DFT results

Formula  Space group  Theory  Enthalpy of formation [eV atom⁻¹]  experimental value
Al2RhSr2  R-3m, rhombohedral  r2SCAN  -0.5  -
FeLaSn2  P-1, triclinic  r2SCAN  -0.4  -
Au4PdZn  C2/m, monoclinic  r2SCAN  -0.2  -
CdCsI6Y  P312, trigonal  r²SCAN+rVV10  -1.3  -
BaMg2NiGa  P4/mmm  r2SCAN  -0.2  -
Co2RhSi2  P4/mbm, tetragonal  r2SCAN  -0.4  -
GeNi3  Pmmn, orthorhombic  r2SCAN  -0.2  GeNi3 (Pm-3m): formation enthalpy -117 kJ/mol, or -0.303 eV/atom
BMgPt2  P6_222, hexagonal  r2SCAN  -0.6  -
K5NpO8  I-4, tetragonal  r2SCAN  -1.9  -
B2Ir2RhSc  Cmmm, orthorhombic  r2SCAN  -0.7  -
RbAgYCl6  C2  r²SCAN+rVV10  -1.9  -
ordered Ba0.5Sr0.5Pt5  Pmmm, orthorhombic  r2SCAN  -0.6  -